Computed values

formula & symmetry & system & theory & remark & result & lab value \\
\hline
ordered SnS1.5Se0.5 & Cm & two-dimensional (2D) nanosheet, 4 layers & PBE+D3 & doubtful & electron effective mass m* 0.36 m₀ & - \\
wurtzite ZnTe & P63mc & (10-10) surface, 11.1 Å film & PBE & - & ionization energy 4.9 eV & ZnTe (cubic): ionisation energy 5.76 eV (298 K, photoelectric threshold) \\
Ga5AlAs6 & P1 & neutral As-on-Ga antisite (site 2 of 5), 24-atom cell, from the pure elements & PET-MAD-S 1.6 (machine-learned potential) & - & ΔE_f 2.2 eV & - \\
ordered In0.25Ga0.75Sb & P-43m & - & PBEsol & - & alloy formation enthalpy from the F-43m parent compounds InSb and GaSb 11.57 meV atom⁻¹ & - \\
ordered Mg0.75Cd0.25Te & P-43m & neutral Cd antisite on the Mg site, 32-atom cell, from the pure elements & PBE & - & ΔE_f 0.8 eV & - \\
ordered Ge0.1Si0.9 & R3m & Al incorporated on the Si sublattice (site 4 of 9), 1 in 36 & PBEsol & doubtful & M_tot per cell 0.412 μB; highest spin moment of any atom 0.024 μB & - \\
SiGe5C6 & P31m & (10-10) facet, 4.8 Å film & HSE06 & - & electron affinity (EA) 4.7 eV & - \\
ordered Ta0.25Nb0.75N & P-6m2 & neutral vacant Nb site (site 2 of 2), 32-atom cell & PBE & - & average DOS within approximately ±0.4 eV of the Fermi level 0.285 states/eV per atom & - \\